{"formula": "Ta2BC", "sg": "Cmcm", "xc": "PBEsol", "net magnetization [μB/atom]": 0.00}
{"formula": "TaRu7", "sg": "P-6m2", "xc": "the Boltzmann equation for a metal (on r2SCAN's electron-phonon coupling, with PBEsol's spin-orbit correction)", "electron MFP at 300 K (r²SCAN, incl. SOC correction if any) [nm]": 3.5, "ρph(300 K) from r2SCAN with any SOC correction [μΩ-cm]": 24.70, "electrical resistivity of a square nanowire 8 nm wide at 300 K (r2SCAN, with any SOC correction) [μΩ-cm]": 23.8, "Drude relaxation time at 300 K [fs]": 6.1, "ratio of worst-direction to best-direction resistivity in r2SCAN, after any SOC correction": 1.55, "minimum over directions of the phonon-limited resistivity ρ at 300 K (r2SCAN, with SOC correction if any) [μΩ-cm]": 18.87}